First-principles data

We ran r2SCAN+U on rhombohedral LiFe2NbO6 (R-3) and found that its magnetic moment is 0.00 μB per atom.
When GeNb2Te4 (P21/c) is calculated with r2SCAN+rVV10, the magnetic moment is 0.00 μB per atom.
We ran r²SCAN on tetragonal SrCd2Ga2 (I4/mmm) and found that its magnetic moment is 0.00 μB per atom.
When orthorhombic Hf2N2S (Immm) is calculated with r²SCAN, the magnetic moment is 0.00 μB per atom.
We ran r2SCAN+rVV10 on monoclinic Cs2GaIBr6 (C2/c) and found that its magnetic moment is 0.00 μB per atom.
When cubic Rb2Au3 (P4_332) is calculated with r²SCAN, the magnetic moment is 0.00 μB per atom.
When Pb(OH)Br (P63mc) is calculated with r²SCAN, the magnetic moment is 0.00 μB per atom.
We ran GGA-PBEsol on orthorhombic La7RuPt2 (Cmc2_1) and found that its magnetic moment is 0.00 μB per atom.
When orthorhombic Ag2SrSnSe4 (I222) is calculated with r2SCAN+rVV10, the magnetic moment is 0.00 μB per atom.
We ran r2SCAN+rVV10 on CaAgCl3 (R-3c) and found that its magnetic moment is 0.00 μB per atom.
We ran r2SCAN+rVV10 on RbInO2 (R-3m) and found that its magnetic moment is 0.00 μB per atom.
We ran r2SCAN+rVV10 on K2AgPBr6 (Fm-3m) and found that its magnetic moment is 0.00 μB per atom.
When hexagonal SrSn2 (P6_3/mmc) is calculated with r²SCAN, the magnetic moment is 0.00 μB per atom.
We ran r²SCAN on monoclinic La2O2(SO4) (C2/c) and found that its magnetic moment is 0.00 μB per atom.
When LiIn2Pb (P4/mmm) is calculated with r²SCAN, the magnetic moment is 0.00 μB per atom.
When Cs3H2F (P4/mmm) is calculated with r2SCAN+rVV10, the magnetic moment is 0.00 μB per atom.
When cubic MgPtIn (F-43m) is calculated with GGA-PBEsol, the magnetic moment is 0.00 μB per atom.
We ran r2SCAN+rVV10 on monoclinic In2Te2ICl (Pm) and found that its magnetic moment is 0.00 μB per atom.
We ran r²SCAN on hexagonal ZrRhSb (P6_3mc) and found that its magnetic moment is 0.00 μB per atom.
When cubic Ru2ZnSi (Fm-3m) is calculated with r²SCAN, the magnetic moment is 0.00 μB per atom.
We ran r2SCAN+rVV10 on TlGe2I5 (I4/mcm) and found that its magnetic moment is 0.00 μB per atom.
When orthorhombic ThTe2Se (Cmcm) is calculated with r2SCAN+rVV10, the magnetic moment is 0.00 μB per atom.
When tetragonal Ba2ThS6 (P4_2/nmc) is calculated with r2SCAN+rVV10, the magnetic moment is 0.00 μB per atom.
We ran GGA-PBEsol on cubic Y2PdPt (Fm-3m) and found that its magnetic moment is 0.00 μB per atom.